First-principles data

Compound	Functional	Remark	log10 of the high-pressure-limit unimolecular rate constant k∞ in s⁻¹ at 200 °C	log10 of the high-pressure-limit unimolecular rate constant k∞ in s⁻¹ at 300 °C	log10 of the high-pressure-limit unimolecular rate constant k∞ in s⁻¹ at 400 °C
the gas-phase reaction NbH(NMe2)4 → Nb(NMe2)3 + HNMe2	transition-state theory on ωB97M-V//PBE0-D3(BJ)	not checked against measurements; the saddle lies below the separated products; the products need a change of spin	-4.0	-1.0	1.1
gas-phase reaction AlMe2(NEt2) → AlMe2(NHEt) + C2H4	transition-state theory on ωB97M-V//PBE0-D3(BJ)	not checked against measurements	-18.7	-13.0	-9.0
gas-phase reaction As(OEt)3 → AsH(OEt)2 + MeCHO	transition-state theory on ωB97M-V//PBE0-D3(BJ)	not checked against measurements	-11.1	-6.9	-4.0
the gas-phase reaction MoO2(NMe2)2 → MoO2H(NMe2) + MeN=CH2	transition-state theory on PBE0-D3(BJ)	not checked against measurements	-9.7	-5.7	-2.9
gas-phase reaction Si(NMe2)3(OEt) → SiH(NMe2)3 + MeCHO	transition-state theory on PBE0-D3(BJ)	not checked against measurements	-19.1	-13.5	-9.5
gas-phase reaction ZnH(NEt2) → Zn + HNEt2	transition-state theory on ωB97M(2)//PBE0-D3(BJ)	not checked against measurements	-16.4	-11.1	-7.4
the gas-phase reaction ZnCl(OiPr) → ZnCl(OH) + propene	transition-state theory on PBE0-D3(BJ)	not checked against measurements	-13.0	-8.2	-4.8
the gas-phase reaction Hf(NEtMe)4 → HfH(NEtMe)3 + MeN=CHMe	transition-state theory on r²SCAN-D4//PBE0-D3(BJ)	not checked against measurements; the saddle lies below the separated products	-5.2	-2.0	0.3
the gas-phase reaction Se(OMe)2 → SeH(OMe) + HCHO	transition-state theory on PBE0-D3(BJ)	not checked against measurements	-7.0	-3.5	-1.0
gas-phase reaction GeCl3(NHEt) → GeCl3(NH2) + C2H4	transition-state theory on ωB97M(2)//PBE0-D3(BJ)	not checked against measurements	-20.1	-14.2	-10.0
the gas-phase reaction Si(NHEt)(NMe2)3 → SiH(NMe2)3 + HN=CHMe	transition-state theory on CCSD(T)//PBE0-D3(BJ)	not checked against measurements	-23.1	-16.8	-12.4
gas-phase reaction ZnMe(NEtMe) → ZnHMe + MeN=CHMe	transition-state theory on PBE0-D3(BJ)	not checked against measurements	-5.1	-1.8	0.5